Simulation summary

| Compound | Space group | Case | Functional | Calculated band gap E_g [eV] | experiment |
|---|---|---|---|---|---|
| InAlN2 | I-42d | - | DFT-HSE06 | 2.58 | Al0.5In0.5N (alloy, wurtzite, P63mc): optical gap 2.56 eV (film, sputtered on sapphire, degenerate n-type 10^20-10^21 cm-3, Burstein-Moss shifted) |
| fluorite-type CoSi2(111) slab | - | 15.4-Å-thick slab | DFT (LDA) | 0.00 | - |